Calculations on a free-standing (110) slab of polar orthorhombic (Pca21) HfO₂ with 16 cation layers (polar axis: c, adsorbates: none) with r²SCAN+rVV10 (remark: not checked against measurements) yield an average cation Bader charge in cation layer 1 from the surface (averaged over both surfaces) of 2.57 e, an average cation Bader charge in cation layer 2 from the surface (averaged over both surfaces) of 2.65 e, an average cation Bader charge in cation layer 3 from the surface (averaged over both surfaces) of 2.66 e, an average cation Bader charge in cation layer 4 from the surface (averaged over both surfaces) of 2.66 e, an average cation Bader charge in cation layer 5 from the surface (averaged over both surfaces) of 2.66 e and an average cation Bader charge in cation layer 6 from the surface (averaged over both surfaces) of 2.66 e. Calculations on an unsupported (101) nanosheet comprising 5 cationic layers of t-Hf₀.₅Zr₀.₅O₂ (P42/nmc) (layered order with alternate Hf and Zr planes, 3.6 × 3.6 × 5.2 Å reference cell for indices, +3% biaxial lattice strain, no surface passivation) with r²SCAN+rVV10 (remark: not checked against measurements; it may have no barrier to the lower form; only metastable) yield an average Bader charge per cation in cation layer 1 from the P+ surface of 2.64 e, an average Bader charge per cation in cation layer 2 from the P+ surface of 2.68 e, an average Bader charge per cation in cation layer 3 from the P+ surface of 2.67 e, an average Bader charge per cation in cation layer 4 from the P+ surface of 2.67 e and an average Bader charge per cation in cation layer 5 from the P+ surface of 2.64 e.